{"compound": "H2PO4⁻-assisted hydrolysis of the Si–N bond in Si(NH2)3-NHSiH3 (a silicon nitride cluster model) in aqueous solution", "system": "plus 3 explicit H2O, etchant conc. 1 M, proceeding associatively", "method": "ωB97M-V/C-PCM//B3LYP-D4", "remark": "this method missed its lab check", "Gibbs free energy of the third intermediate (adduct) relative to the separated reactants at 25 °C [kJ mol⁻¹]": 6.1, "relative Gibbs energy of TS4 (Si-N bond breaking, 25 °C, separated reactants set to zero) [kJ mol⁻¹]": 13.5, "product-complex free energy at 25 °C, referenced to the free reactants [kJ mol⁻¹]": -1.2}
{"compound": "aqueous cleavage of the Si-Si bond of SiH3-SiH3 (a cluster model of silicon) by HO2⁻ (keeping its O-O bond)", "system": "plus 3 explicit H2O, etchant conc. 1 M, proceeding associatively", "method": "PBE0-D3(BJ)/SMD//B3LYP-D4", "remark": "this method missed its lab check; no saddle was found, so a constrained structure stands in for it", "G(TS2) − G(separated reactants) for the Si–Si bond-breaking step at 25 °C [kJ mol⁻¹]": 62.4}
{"compound": "amorphous Si3N4 with 4.3 NH2 and 4.3 NH per nm²", "system": "reaction N-H* + SiH3(NiPr2) → N-SiH3* + HNiPr2 (SiH3(NiPr2) = (diisopropylamino)silane), 1.16 nm² cell", "method": "HSE06-D3(BJ)//r2SCAN+rVV10", "remark": "r2SCAN+rVV10 missed its lab check on barriers; a lower path may exist; its edge-sharing tetrahedra may be unusually reactive; one patch of a glass that a learned potential made; the slab has a lower form", "ETS − EIS, with the adsorbed state as initial state (IS) [eV]": 1.19, "saddle-point energy relative to the isolated reactants [eV]": 0.37}
{"compound": "gas-phase dissociative electron attachment e⁻ + ScCl2(OEt) → ScCl2⁻ + OEt", "method": "ωB97M-V//ωB97X-D3(BJ)", "remark": "not checked against measurements; unsure, as CCSD(T) disagrees; a structure keeps a stray imaginary mode", "thermodynamic energy threshold E_thr at 0 K [eV]": 3.39}
{"compound": "gas-phase dissociative ionization e⁻ + Ge(CH2Ph)Cl3 → GeCl3⁺ + CH2Ph + 2 e⁻", "method": "B2GP-PLYP-D3(BJ)//ωB97X-D3(BJ)", "remark": "not checked against measurements; spin-contaminated", "thermodynamic energy threshold E_thr at 0 K [eV]": 11.52}
{"compound": "an SnS-type monolayer of GeSe", "system": "at +4% strain along the armchair axis with the other axis held, uniform polarization reversal at fixed lattice, s is the path length over all atoms", "method": "r2SCAN+rVV10", "remark": "not checked against measurements", "metal-atom polar displacement along the armchair axis (s = 0.22 Å) [Å]": 0.58, "metal-atom polar displacement along the armchair axis (s = 0.47 Å) [Å]": 0.42, "metal-atom polar displacement along the armchair axis (s = 0.7 Å) [Å]": 0.25, "metal-atom polar displacement along the armchair axis (s = 1.04 Å) [Å]": 0.06, "metal-atom polar displacement along the armchair axis (s = 1.37 Å) [Å]": 0.00}
{"compound": "a-InGaZnO4 obtained at a quenching rate of 270 K ps⁻¹", "system": "O atom (bonded to 3 In and 1 Ga; 3.91 Å from the defect) at interstitial H (charge +1; as a hydroxyl; nearest metals In at 2.6 Å, In at 2.7 Å, In at 2.8 Å, Ga at 2.8 Å and Zn at 2.9 Å)", "method": "DFT (r2SCAN)", "remark": "such values missed their lab check; a learned potential made the glass; includes a lasting rearrangement of the glass", "¹⁷O C_Q [MHz]": -1.80, "electric field gradient asymmetry parameter": 0.82}
{"compound": "pristine W(110)", "system": "reaction [S]* + TaCl5 → Cl* + [S]TaCl4* at a full inhibitor layer of butanethiol (bound by BuSH → C4H9* + S* + ½ H2; 2.7 per nm²), lateral cell area: 1.48 nm²", "method": "optB88-vdW//r2SCAN+rVV10", "remark": "not checked against measurements", "reaction energy from the separated reactants to the adsorbed products [eV]": -0.62}